Calculated properties

* W(CH3C(CH2)(CH3)N)((CH3)3CN) adsorbed on W(110): r2SCAN+rVV10//rev-vdW-DF2 (remark: the same calculation in rev-vdW-DF2 missed its lab check; a ligand is bound by another atom than usual) formation energy (against W(s), CH4(g), NH3(g) and H2(g)) 3.57 eV
* cubic Cu3Au [Pm-3m, cubic], (111) coherent twin boundary, stretched by 3% perpendicular to the plane, with the work term for that constant stress included: PBEsol on r2SCAN geometries (remark: not checked against measurements) fault energy 25.5 mJ/m²
* SiH-NH + HF/H3O⁺ reaction (aq, Si–N cleavage, corner site of the Si4(NH)6 cage model of silicon nitride, other corners bearing H), reactants plus 3 explicit H2O, preformed etchant complex conc. 1 M, associative mechanism: LC-ωPBE-D3(BJ)/SMD//B3LYP-D4 (remark: this method missed its lab check) Gibbs energy of the reactant complex relative to the separated reactants (25 °C) -26.2 kJ/mol, Gibbs energy of the intermediate relative to the separated reactants (adduct, 25 °C) -93.8 kJ/mol, Gibbs energy of the product complex relative to the separated reactants (25 °C) -155.7 kJ/mol
* (10-10) surface of GaN with one NH2 group bonded to each outermost gallium and one hydrogen atom to each outermost nitrogen, band of the antisymmetric N-H stretch of weakly hydrogen-bonded NH2 bonded to Ga (6 modes per cell), A_cell = 1.0 nm²: DFT (PBEsol) mean length of the stretching bonds 1.027 Å
* hydrogen-covered silicon (111) surface, reaction PH3(g) + H* → PH2* + H2(g) (exchange with a surface group; the two bonds swap partners) at a surface Si atom, lateral cell area of 1.15 nm²: transition-state theory on HSE06-D3(BJ)//r2SCAN+rVV10 (remark: not checked against measurements) log10 of the rate of crossing the barrier in s⁻¹ (from the gas at 1 Torr, per free site, 400 °C) -11.1, log10 of the rate of crossing the barrier in s⁻¹ (from the gas at 1 Torr, per free site, 600 °C) -7.8, log10 of the rate of crossing the barrier in s⁻¹ (from the gas at 1 Torr, per free site, 800 °C) -5.6, log10 of the rate of crossing the barrier in s⁻¹ (from the gas at 1 Torr, per free site, 1000 °C) -4.1
* gas-phase DEA channel Ge(SiCl3)Cl3 + e⁻ → GeCl3 + SiCl3⁻: PBE0-D3(BJ)//ωB97X-D3(BJ) (remark: not checked against measurements) thermochemical threshold energy at 0 K 0.03 eV
* reaction [Co(H2O)6]²⁺ + NCS⁻ ⇌ [Co(NCS)(H2O)5]⁺ + H2O in aqueous solution, ligand, in any protonation state: thiocyanate: r2SCAN-D4/SMD//B3LYP-D4 with no outer waters (remark: the same calculation in ωB97M-V/SMD missed its lab check; the method's mean absolute error on like measurements is 8.8 log units) log10 of the binding constant at 25 °C 7.0
* a single Cu adatom on one layer of pseudomorphic Ru on Ir(111): transition-state theory on PBEsol with r2SCAN+rVV10's prefactor (remark: not checked against measurements; the added element's arrangement is assumed; only a scale, as the barrier is under 3 kT) rate per path of hopping in the easiest direction (400 °C) 1.8e+11 s⁻¹